We ran DFT (LDA) on TaTiMoPd (P4mm) (remark: doubtful: it includes the strain energy of another functional's geometry) and found that its formation energy from the elements is -0.31 eV atom⁻¹. We ran r2SCAN+rVV10+SOC on zirconium phosphide (ZrP12) (Fm-3m, no. 225) and found that its formation energy from the elements is 0.79 eV atom⁻¹. We ran SevenNet-0 (machine-learned potential) on intermetallic Sc3Au2Zn2In2 (Cm, no. 8) and found that its formation energy from the elements is -0.55 eV atom⁻¹. When intermetallic Co8RuIr (P3m1, no. 156) is calculated with SevenNet-0 (machine-learned potential), the formation energy from the elements is 0.07 eV atom⁻¹. We ran DFT-PBEsol on TlInSn2Bi2 (P1) and found that its formation energy from the elements is 0.03 eV atom⁻¹. When WVSi3C5 (P3m1, no. 156) is calculated with RPA@r2SCAN, the formation energy from the elements is 0.11 eV atom⁻¹. When Ba3Sr3Zn2CdGe3 (Imm2, no. 44) is calculated with DFT-HSE06, the formation energy from the elements is -0.40 eV atom⁻¹. We ran DFT (LDA) on CuAl3As2Se2 (P-4m2, no. 115) and found that its formation energy from the elements is -0.53 eV atom⁻¹.